First-principles data

Task: estimate the r2SCAN+U result for O9 P2 Si1 V1(100) [P4/ncc] (terminated by a half layer of O, with P, a half layer of O, O, O, VSiO, O, O, 2 O, P, P, 2 O and O beneath, from the bulk band edges).
Answer: ionization potential 8.9 eV